DFT results

formula  space group  system  method  remark  result  observed
K2RuClBr5  #107  -  vdW-DF2  -  calculated Eg 0.00 eV  -
Ti2MoRu9  #164  -  SCAN  -  N(E) within ~0.4 eV of EF 1.110 states/eV per atom  -
CuIn4AlTe8  #111  -  PET-OMAD-S (machine-learned potential)  -  bulk modulus K 27 GPa  -
YMn2Ga2C  #123  -  PBEsol  -  N(E) within ~0.2 eV of EF 0.545 states/eV per atom; DOS spin polarization near EF -20.09 %; maximum local spin moment 0.884 Bohr magnetons  -
MgZn2In2O6  #160  +2% (11-20) biaxial strain  HISS  -  calculated Eg 3.40 eV  -
Hf2Al  #140  -  r2SCAN  -  mean atomic volume 20.2 Å3/atom  -
rhombohedral potassium metaniobate  -  +1% uniaxial strain parallel to [1-100]  AM05  doubtful: the cells may differ in a second way, such as a distortion that only some of them made, so their differences needn't come from the stated change  calculated minimum direct band gap 3.069 eV  -
ZrMoTi2Si4  #6  -  AM05  -  N(E) within ~0.2 eV of EF 0.622 states/eV per atom  -
Ti2Ge  I4/mmm  -  rVV10  doubtful: it includes the strain energy of another functional's geometry  heat of formation -0.51 eV per atom  -
Ag2LaAs2  #164  lattice fixed to that of Mg2LaAs2  r2SCAN+SOC  -  N(E) within ~0.2 eV of EF 0.589 states/eV per atom  -
La3Pt6CuAu2  #12  -  BEEF-vdW  doubtful: it includes the strain energy of another functional's geometry  heat of formation -0.69 eV per atom  -
Gd3ScO  #221  under 1.5 GPa  HSE06  not the ground state  mean atomic volume 24.2 Å3/atom  -
Sn2AuI7  #2  -  r2SCAN  doubtful  one-third of the trace of the high-frequency dielectric tensor 7.613; direction-averaged n(0) 2.759  -
Na2GeN2  #139  -1.5% (100) biaxial strain  SOGGA  -  calculated Eg 0.34 eV  -
Ba2Zn  C2/m  -  PET-MAD-S 1.6 (machine-learned potential)  -  mean atomic volume 43.1 Å3/atom  -
NbWMoSi6  Fmm2  -  HSE06  -  calculated Eg 0.00 eV  -
Ru6ZnGaSn4  #191  -  r2SCAN  doubtful  mean atomic volume 19.0 Å3/atom  -
TbSH  P4/nmm  -  HSE06  -  magnetic moment per atom 2.00 Bohr magnetons per atom  -
ZrSSe  #12  -  rVV10  -  mean atomic volume 25.4 Å3/atom  -
calcium perrhenate  #164  -  r2SCAN+D3(BJ)  -  lowest q = 0 optical phonon frequency ν_opt (minus sign if imaginary) 66.19 cm⁻¹  -
zinc-blende gallium mononitride  #216  under 12 GPa  HSE06  -  calculated Eg 3.45 eV  GaN (zincblende, F-43m) at ambient pressure: band gap = 3.3 eV (0 K, direct)
CdHgS2  P-4m2  3 + 3 superlattice  PET-MAD-S 1.6 (machine-learned potential)  -  mean atomic volume 25.8 Å3/atom  -
AlB2N3  #119  +0.75% (110) biaxial strain  PBEsol  -  mean atomic volume 7.3 Å3/atom  -
MnRuNiAl  #216  -  r2SCAN  -  heat of formation -0.49 eV per atom  -